We ran r²SCAN on Ba3CaMg (Cmcm) and found that its average volume per atom is 51.8 Å^3/atom.